[optB88-vdW] MgLa2IrO6, (010) film, ~8 Å thick: work function = 4.61 eV
[LDA] Sn3AsTe2 (C2/m, No. 12), (0 0 1) face, 19.7-Å-thick slab: work function = 4.85 eV
[HSE06] Sc3Zn4Al2 (C2/m, No. 12), (0 1 0) face, 8.6-Å-thick slab: work function = 4.23 eV
[r2SCAN] Sn5HgSe6 (C2/m, No. 12), (0 1 0) face, 6.3-Å-thick slab: work function = 4.36 eV
[PBEsol] SrAu2Zn2 (P4/nmm, No. 129), (1 0 0) face, 4.5-Å-thick slab: work function = 3.69 eV
[PBEsol] LuPb2 (I4/mmm, No. 139), (1 0 1) face, 10.9-Å-thick slab: work function = 3.79 eV
[SG4] LaPdP (P63/mmc), (11-20) surface, 6.3 Å film: work function = 3.39 eV
[HSE06] Cs2TcBr4I2 (I4/mmm, No. 139), (1 0 0) face, 7.8-Å-thick slab: work function = 5.80 eV
[HISS+SOC] CaAg3In (I4mm, No. 107), (1 0 0) face, 4.1-Å-thick slab: work function = 3.51 eV
[PBEsol] Pt2Cu5 (C2/c), (001) surface, 6.8 Å film: work function = 4.84 eV
[HSE06] ordered Hf0.6Ti0.4S2, P at the S position (P(S)) (site 3 of 5) in a sheet, site fraction 1/20 (remark: doubtful): work function = 6.52 eV
[HSEsol] La3GaSi (P21/m, No. 11), (0 1 0) face, 9.7-Å-thick slab: work function = 3.19 eV